Computed values

[PBEsol+D3(BJ)] In3AsSb2 (P-3m1), (11-20) surface, 4.1 Å film (remark: doubtful): density of states N(E) averaged over approximately E_F ± 0.2 eV = 0.092 states/eV per atom
[PBE] Co1 Cu3(110) surface (#225), 8.1 Å thin film: density of states N(E) averaged over approximately E_F ± 0.2 eV = 1.119 states/eV per atom, near-E_F spin polarization = -65.99 %, maximum spin magnetic moment on a single atom = 1.641 μ_B
[PBE] Ca2CuO3, (001) film, about 12 Å thick, with Sr for the outermost Ca (remark: doubtful): density of states N(E) averaged over approximately E_F ± 0.2 eV = 0.128 states/eV per atom
[PBEsol] C2 Ge1 Pb3 (#156): density of states N(E) averaged over approximately E_F ± 0.2 eV = 0.235 states/eV per atom